Simulation summary

Within harmonic transition-state theory on optB88-vdW//rev-vdW-DF2, the reaction Rh(cod)(Cp)* + H* → Rh(cod)* + CpH* on Rh(211) (cod: 1,5-cyclooctadiene) (remark: the same calculation in rev-vdW-DF2 missed its lab check on barriers; an adsorbate's ring lies on the surface, and has nearly left its metal; the saddle is only one stage's, and another may be higher; a lower path, on which other bonds change too, may exist; DFT didn't follow the whole path) is found to have a log10 of the forward rate constant in site⁻¹ s⁻¹ at 200 °C and unit coverages of 3.4, a log10 of the forward rate constant in site⁻¹ s⁻¹ at 300 °C and unit coverages of 5.1 and a log10 of the forward rate constant in site⁻¹ s⁻¹ at 400 °C and unit coverages of 6.3. the reaction Ir(cod)(Cp)* → Ir(cod)* + (Cp)* on Ir(100) (cod: 1,5-cyclooctadiene) was studied in harmonic transition-state theory on RPBE//rev-vdW-DF2 (remark: DFT didn't follow the whole path), where its log10 kf(200 °C) in s⁻¹ equals 10.4, its log10 kf(300 °C) in s⁻¹ equals 10.7, its log10 kf(400 °C) in s⁻¹ equals 10.9, its log10 of the reverse rate constant in s⁻¹ at 300 °C, per site at unit coverages equals -17.7 and its log10 of the reactive uptake coefficient per gas-surface collision at T = 300 °C equals -6.4. the reaction HI* → H* + I* on Ru(0001) precovered with 2.5 acac per nm² (1.59 nm² cell, acac: acetylacetonate) was studied in harmonic transition-state theory on RPBE//rev-vdW-DF2 (remark: an adsorbed state may be short-lived; only a state on top of the layer, and a chemisorbed one may have been missed; the layer rearranges into a higher form than its reference, and a lower one may exist; a lower path, on which other bonds change too, may exist; the saddle is mainly another motion than the bond's breaking), where its log10 kf(200 °C) in s⁻¹ equals 4.4, its log10 kf(300 °C) in s⁻¹ equals 5.9 and its log10 kf(400 °C) in s⁻¹ equals 6.9. Within harmonic transition-state theory on RPBE//rev-vdW-DF2, the reaction MoO₂I₂* + B* → MoO₂I* + BI* on Mo(321) precovered with 16.2 B per nm² (A = 1.11 nm²) (remark: it may split as it lands; the search may have missed a lower arrangement of the layer; may be too fast, as any rise to the separated fragments isn't counted) is found to have a log10 of the forward rate constant in site⁻¹ s⁻¹ at 200 °C and unit coverages of 11.4, a log10 of the forward rate constant in site⁻¹ s⁻¹ at 300 °C and unit coverages of 11.7 and a log10 of the forward rate constant in site⁻¹ s⁻¹ at 400 °C and unit coverages of 11.9. Within harmonic transition-state theory on r2SCAN+rVV10//rev-vdW-DF2, the reaction H2* + Cl* → HCl* + H* on Al/Cu-terminated θ-CuAl2(101) (remark: the same calculation in rev-vdW-DF2 missed its lab check on barriers) is found to have a log10 of the forward rate constant in site⁻¹ s⁻¹ at 200 °C and unit coverages of -3.1, a log10 of the forward rate constant in site⁻¹ s⁻¹ at 300 °C and unit coverages of -1.0, a log10 of the forward rate constant in site⁻¹ s⁻¹ at 400 °C and unit coverages of 0.6 and a log10 of the reverse rate constant in s⁻¹ at 300 °C, per site at unit coverages of 10.8. the reaction MoH2Cp2* + H* → MoHCp2* + H2* on Si-terminated tetragonal MoSi2(112) precovered with 7.3 H per nm² (A = 1.65 nm²) was studied in harmonic transition-state theory on optB88-vdW//rev-vdW-DF2 (remark: the same calculation in rev-vdW-DF2 missed its lab check on clean surfaces' barriers; the surface itself rearranges; may be too fast, as any rise to the separated fragments isn't counted), where its log10 of the forward rate constant in site⁻¹ s⁻¹ at 200 °C and unit coverages equals 2.0, its log10 of the forward rate constant in site⁻¹ s⁻¹ at 300 °C and unit coverages equals 3.9 and its log10 of the forward rate constant in site⁻¹ s⁻¹ at 400 °C and unit coverages equals 5.2. Within harmonic transition-state theory on RPBE//rev-vdW-DF2, the reaction ZrCpCl3* + Al* → ZrCpCl2* + AlCl* on Al-terminated D023-ZrAl3(110) is found to have a log10 of the forward rate constant in site⁻¹ s⁻¹ at 200 °C and unit coverages of 6.6, a log10 of the forward rate constant in site⁻¹ s⁻¹ at 300 °C and unit coverages of 7.7, a log10 of the forward rate constant in site⁻¹ s⁻¹ at 400 °C and unit coverages of 8.5 and a log10 of the reverse rate constant in s⁻¹ at 300 °C, per site at unit coverages of 3.5. the surface reaction Si₃H₈* → SiH₃SiH₂SiH₂* + H* on the silicon-terminated (111) face of C54-phase TiSi₂ at an initial CH₃ coverage of 10.3 per nm² (A = 1.36 nm²) was studied in harmonic transition-state theory on r2SCAN+rVV10//rev-vdW-DF2 (remark: the same calculation in rev-vdW-DF2 missed its lab check on clean surfaces' barriers; the surface itself rearranges; it may split as it lands; the layer has a lower arrangement that the search missed; the layer rearranges into a lower form than its reference; may include a further rebuilding of the surface; the barrier may be too low, as DFT didn't follow the whole path), where its log10 kf(200 °C) in s⁻¹ equals -6.3, its log10 kf(300 °C) in s⁻¹ equals -3.1 and its log10 kf(400 °C) in s⁻¹ equals -0.9. the reaction Ni(iPr-dad)2* → Ni(iPr-dad)* + iPr-dad* on Ni/Si-terminated NiSi(111) precovered with 3.9 I per nm² (1.54 nm² cell, iPr-dad: 1,4-diisopropyl-1,4-diazabutadiene) was studied in harmonic transition-state theory on optB88-vdW//rev-vdW-DF2 (remark: the same calculation in rev-vdW-DF2 missed its lab check on clean surfaces' barriers; a lower path may have been missed; may be too fast, as any rise to the separated fragments isn't counted), where its log10 kf(200 °C) in s⁻¹ equals 3.7, its log10 kf(300 °C) in s⁻¹ equals 5.2 and its log10 kf(400 °C) in s⁻¹ equals 6.3. the reaction CHCHCCH* → C2H2* + CHC* on Al-terminated NiAl(100) was studied in harmonic transition-state theory on r2SCAN+rVV10//rev-vdW-DF2 (remark: the same calculation in rev-vdW-DF2 missed its lab check on barriers), where its log10 kf(200 °C) in s⁻¹ equals -3.5, its log10 kf(300 °C) in s⁻¹ equals -0.5, its log10 kf(400 °C) in s⁻¹ equals 1.6 and its log10 of the reverse rate constant in s⁻¹ at 300 °C, per site at unit coverages equals 0.1. the dissociation of adsorbed SiCl₂I into adsorbed SiClI and Cl on the Co/Si-terminated CoSi₂(110) surface was studied in harmonic transition-state theory on r2SCAN+rVV10//rev-vdW-DF2 (remark: the same calculation in rev-vdW-DF2 missed its lab check on barriers), where its log10 kf(200 °C) in s⁻¹ equals 7.5, its log10 kf(300 °C) in s⁻¹ equals 8.5, its log10 kf(400 °C) in s⁻¹ equals 9.1 and its log10 of the reverse rate constant in s⁻¹ at 300 °C, per site at unit coverages equals 8.8.